Simulation summary

GaAl₄Sb₅ [#119], (100) surface plane, 4.4 Å film | DFT-PBEsol | E_vac − E_VBM 5.1 eV
SrHI [#129], atomically thin sheet, 2 layers | HISS | E_vac − E_VBM 7.4 eV
BaZnO₂ [#62], (100) surface plane, 14.9 Å film | PBEsol+D3(BJ) | E_vac − E_VBM 2.5 eV
NaMg₂AlS₄ [#121], (100) surface plane, 15.0 Å film | DFT-PBEsol | E_vac − E_VBM 6.2 eV
ZrO2, (110) film, about 7 Å thick, with W for the outermost Zr | WC | E_vac − E_VBM 4.9 eV
Rb₂TeSe₂ [#36], (110) surface plane, 6.3 Å film | DFT (r2SCAN) | E_vac − E_VBM 3.8 eV
Ga₅N₂PAs₂ [#160], (112̄0) surface plane, 7.3 Å film | vdW-DF2 | E_vac − E_VBM 5.4 eV
CaBe₂N₂ [#140], (100) surface plane, 8.3 Å film | r2SCAN+D4 | E_vac − E_VBM 5.1 eV